First-principles data

According to RPBE, a (001)-oriented surface of super-Cmcm InSb has a vacuum work function of 4.43 eV. Experimentally, InSb (F-43m) has a work function of 4.77 eV (300 K, photoelectric emission).

At the PBEsol level, the (107) surface of ThZrBi [I4/mmm] shows a vacuum work function of 3.38 eV.

According to r²SCAN, a (110)-oriented surface of Re2Al [I4/mmm, no. 139] has a vacuum work function of 4.74 eV.

At the r²SCAN level, a (111)-oriented surface of Mg3Cu2 [P4/mbm, no. 127] shows a vacuum work function of 3.86 eV.

According to PBEsol, the (410) surface of BaPdSi [P213] has a vacuum work function of 3.11 eV.

At the r²SCAN level, a (20-1)-oriented surface of Zn3Ga10GeAs14 [C2, no. 5] shows a vacuum work function of 5.23 eV.

At the r²SCAN level, the (103) surface of LaHf2Ir2 [I4/mmm] shows a vacuum work function of 3.31 eV.

At the r²SCAN+rVV10 level, a (0001)-oriented surface of SbS2 [P-3m1, no. 164] shows a vacuum work function of 5.63 eV.